Simulation summary

According to r2SCAN+D3(BJ), a free-standing 2D crystal of ScSCl (Pmmn, No. 59) (thickness of 3 layers) has an electron affinity of 4.7 eV.